Computed values

At the DD-PBE0 on HSE06 geometries level, La at the Al position complexed with Cu at an interstitial site in corundum (Al2O3) (charge 0, spin 1/2, about C1 symmetry, nucleus: O with 3 Al at 1.78 to 1.92 Å and 1 Cu at 1.95 Å, 1.95 Å from the atom with the most spin) (remark: this charge is never the stable one) shows an isotropic ¹⁷O hyperfine coupling a of -177 MHz, an axial ¹⁷O hyperfine coupling b (A∥ = a + 2b) of -22.2 MHz, a quadrupole coupling eQVzz/h of ¹⁷O of 2.50 MHz and a net spin on the atom (in its Voronoi cell) of 0.144 electrons.